Calculated properties

Calculations on a sheet of Hf2SiAsTe2 (space group P-4m2) (1 layer) with DFT-LDA yield a DOS within ~0.2 eV of EF of 0.226 states/eV per atom.
Calculations on the intermetallic CoCu3(010) surface (space group C2/m, monoclinic) (6.1 Å film) with HSE06 hybrid DFT yield a DOS within ~0.2 eV of EF of 0.251 states/eV per atom, a spin polarization near the Fermi level of -5.17 % and a largest single-site spin moment (m_max) of 2.060 μB.
Calculations on a 2D sheet of zirconium vanadium selenide (Zr2VSe6) (space group R-3, rhombohedral) (2 layers) with BEEF-vdW yield a DOS within ~0.2 eV of EF of 0.540 states/eV per atom, a spin polarization near the Fermi level of 85.76 % and a largest single-site spin moment (m_max) of 1.279 μB.
With HSE06 hybrid DFT, we obtain for the intermetallic TiPt8(100) surface (space group I4/mmm, tetragonal) (8.3 Å film) a DOS within ~0.2 eV of EF of 0.766 states/eV per atom.
Calculations on the intermetallic NbIr8(110) surface (space group I4/mmm, tetragonal) (17.4 Å film) with HISS yield a DOS within ~0.2 eV of EF of 0.681 states/eV per atom.
Calculations on BaLaTe2 (space group R-3m) with rMS-RPBEl yield a DOS within ~0.2 eV of EF of 0.515 states/eV per atom and a mean carrier speed at the Fermi energy of 4.955 10⁵ m/s.
With HSE06 hybrid DFT, we obtain for the intermetallic WPd4(001) surface (space group I4/m, tetragonal) (5.7 Å film) a DOS within ~0.2 eV of EF of 0.596 states/eV per atom.
Calculations on a (11-20) thin film of intermetallic Pt2Ag (about 12 Å thick ({110} on the underlying cubic axes)) with optPBE-vdW yield a DOS within ~0.2 eV of EF of 1.143 states/eV per atom.
Calculations on the (100) surface of barium platinum silicide (BaPt4Si4) (space group I4/m, tetragonal) (16.9 Å film) with HSEsol yield a DOS within ~0.2 eV of EF of 0.223 states/eV per atom.
Calculations on the intermetallic Pd5Sn(110) surface (space group Cmme, orthorhombic) (9.1 Å film) with HSE06 hybrid DFT yield a DOS within ~0.2 eV of EF of 0.384 states/eV per atom.
Calculations on the Au2SbTe(11-20) surface (space group R-3m, rhombohedral) (6.1 Å film) with GGA-PBEsol yield a DOS within ~0.2 eV of EF of 0.426 states/eV per atom.
Calculations on the Nb4BSi(101) surface (space group P4/mcc, tetragonal) (3.8 Å film) with GGA-PBEsol yield a DOS within ~0.2 eV of EF of 0.784 states/eV per atom.